Computed values

Mo₆O₁₇ [P-3m1] / r²SCAN+rVV10 / magnetic moment per atom: 0.00 Bohr magnetons per atom